First-principles data

optB88-vdW gives a (110) slab of tetragonal Co1 Ge1 Ni1 Si1 (P4mm) (slab thickness = 6.6 Å) (remark: doubtful: it includes the strain energy of another functional's geometry) a surface energy of 1.10 J/m².
DFT (PBEsol) predicts that a (010) slab of monoclinic Pd1 Si2 Ti1 (P21/m) (slab thickness = 5.3 Å) has a mean distance to the nearest neighbour of 2.432 Å, a distance between the film's outermost nuclei of 4.103 Å and a shortest distance between two atoms of 2.330 Å.
AM05 predicts that monoclinic Al5 As4 Ga3 Sb4 (Pm) has an energy of mixing from Ga2AsSb and Al2AsSb in the R3m structure of 11.22 meV/atom.
r2SCAN meta-GGA predicts that a (110) slab of zincblende boron nitride (slab thickness = 5.1 Å) has an ionization potential of 6.71 eV.
DFT (PBE) gives the (11-20) surface of InAl4Sb5 (R3m) (4.5 Å film) a theoretical smallest direct gap of 1.468 eV.
DFT (PBE) gives the (010) surface of orthorhombic MgSiN2 (Pna21) (16.2 Å film) an electron affinity of 2.44 eV.
r2SCAN meta-GGA predicts that a (100) slab of monoclinic ordered Zr0.5Ti0.5O2 (C2/m) (slab thickness = 10.1 Å) has an electron affinity of 3.83 eV.
DFT (PBEsol) gives a (110) slab of beta-cristobalite silicon dioxide (I-42d) (slab thickness = 8.8 Å) an ionization potential of 8.18 eV. In experiments on SiO2 (amorphous), the ionisation energy is 9.4 eV.
PBE+D3(BJ) gives a chlorine dopant on a bromine site in hexagonal ruthenium tribromide (P63/mcm) (sublattice concentration 1/18) (remark: doubtful) a density of states within about 0.4 eV of the Fermi level of 0.597 states/eV per atom.
PBE+D3(BJ) gives W3MoTe8 (Pm) a density of states within about 0.4 eV of the Fermi level of 0.312 states/eV per atom.
DFT (PBE) predicts that a (100) slab of tetragonal Ga2 Ta3 (P4/mbm) (slab thickness = 6.9 Å) has a theoretical band gap of 0.00 eV.
SevenNet-0 (machine-learned potential) gives Se substituting for P in B4P3N (P-43m) (1 in 12) a substitution energy of 1.20 eV.
DFT-LDA gives a (110)-oriented film of cobalt disilicide (t ≈ 8 Å, outermost Si atoms replaced with Cu) (remark: doubtful) a work function of 4.98 eV.
HSE06 hybrid DFT gives a sheet of Hf3TiS8 (P-3m1) (3 layers) a theoretical smallest direct gap of 1.402 eV.
RPBE predicts that Ti2Mo3 (C2/m) has a density of states within about 0.2 eV of the Fermi level of 1.014 states/eV per atom.
DFT (PBE) predicts that a neutral gallium antisite on the aluminum site in tetragonal Al1 As3 Ga2 (I-4m2) (54-atom simulation cell) has a mean outward shift of the defect site's first shell of neighbours of 0.012 Å and a largest shift of a host atom of 0.012 Å.
DFT (PBEsol) predicts that the (100) surface of TiNiGe2 (Pmn21) (7.8 Å film) has a work function of 4.37 eV.
r2SCAN meta-GGA gives a (110) slab of CuAu-type NaBi (slab thickness = 7.2 Å) a work function of 3.80 eV.
r2SCAN meta-GGA gives a silver dopant on a platinum site in monoclinic Pd1 Pt1 Si2 (P21/m) (x_Ag = 25%) a density of states within about 0.4 eV of the Fermi level of 0.269 states/eV per atom.
DFT (PBEsol) gives a (010) slab of orthorhombic Ni1 Pt1 Si2 (Pmc21) (slab thickness = 17.6 Å) a work function of 4.60 eV.
PET-OMat-S (machine-learned potential) predicts that a (001) slab of monoclinic Ge2 Ni1 Ru1 (P21) (slab thickness = 9.5 Å) has a surface energy of 1.66 J/m².
DFT (PBE) predicts that a (010) slab of orthorhombic titanium monosilicide (Cmmm) (slab thickness = 6.3 Å) has a mean distance to the nearest neighbour of 2.643 Å, a distance between the film's outermost nuclei of 4.181 Å and a shortest distance between two atoms of 2.642 Å.
DFT (PBEsol) predicts that a (110) slab of L21 Ru2FeSn (slab thickness = 4.3 Å) has a density of states within about 0.2 eV of the Fermi level of 1.431 states/eV per atom, a spin polarisation near the Fermi level of 18.05 % and a largest spin moment on one atom of 2.539 μB.
DFT (PBEsol) predicts that a (11-20) slab of rhombohedral Bi1 Lu2 Pt2 Sb1 (R3m) (slab thickness = 6.9 Å) (remark: doubtful) has a density of states within about 0.2 eV of the Fermi level of 0.272 states/eV per atom.